Simulation summary

Formula; Space group; System; Theory; Longest B–X distance (X = first-shell neighbor) [Å]; out-of-plane strain ε⊥ for the (001) orientation [%]
monoclinic NaBS2 (sodium metathioborate); #14; +0.75% biaxial strain parallel to (001); PBEsol; 1.856; -0.838